DFT results

| Crystal | Symmetry | System | Functional | Result |
|---|---|---|---|---|
| ordered Sn0.5Si0.5O2 | No. 65 | Li_i⁰, 24-atom host supercell, chemical potentials taken from the elemental phases | PBEsol | defect formation enthalpy ΔHf 0.67 eV |
| ordered InP0.5As0.5 | No. 31 | - | PET-OMat-S (machine-learned potential) | modulus of rigidity (Hill average) 28.26 GPa; VRH Young's modulus 71.89 GPa |
| titanium disulfide | No. 164 | sheet, layer count 4 | LDA | electronic DOS in a window of about ±0.2 eV centered on the Fermi energy 0.201 states/eV per atom |
| Si4Ge3C | No. 215 | - | PBE | crystallographic density Dx 3.854 g/cc; average distance from each atom to its closest neighbor 2.164 angstrom; cell length a 5.283 angstrom; average distance from Ge to its 4 nearest neighbors 2.386 angstrom; average distance from C to its 4 nearest neighbors 2.031 angstrom |
| Ni3CoSi8 | No. 65 | As_Si (next to 2 Co, 2 Ni and 6 Si), 12.5% As doping | r2SCAN | electronic DOS in a window of about ±0.4 eV centered on the Fermi energy 0.265 states/eV per atom |
| BiIn2Te3 | - | (10-10) film, approx. thickness: 8 Å, orientation: {211} (parent cubic basis), substitution: Y for outermost In | PBEsol | average distance from each atom to its closest neighbor 2.971 angstrom; thickness between the outermost atoms 6.266 angstrom; distance from a substituted site to the nearest host atom in the film 2.905 angstrom |
| C14 SrMg2 | P63/mmc | - | PBE | electronic DOS in a window of about ±0.4 eV centered on the Fermi energy 0.730 states/eV per atom |
| RuMgN2 | No. 160 | - | PBE | average band velocity magnitude at EF 1.787 10⁵ m/s |
| ordered W0.5Mo0.5Se2 | No. 51 | sheet, layer count 2 | HSE06@PBE | ionization energy 5.18 eV |
| vanadium(III) oxybromide | - | sheet | PBEsol | electronic DOS in a window of about ±0.4 eV centered on the Fermi energy 0.734 states/eV per atom; spin polarization around the Fermi energy 96.49 %; largest on-site spin moment 1.469 Bohr magnetons |
| monoclinic HfO2 | P21/c | (001) surface, 10.6 Å film | HSE06@PBE | ionization energy 8.43 eV |
| Ti2ZrHfMg2O10 | No. 8 | - | MACE-MPA-0+D3(BJ) (machine-learned potential) | bulk modulus 146 GPa |